compound	space group	theory	states at Fermi level with spin-orbit coupling [per eV per atom]	cohesive energy with spin-orbit coupling [eV/atom]
Ta2NbMn3	P4/mmm, no. 123	r²SCAN	0.24	5.27
ScPt2Zn	I4/mmm	r²SCAN	0.29	4.96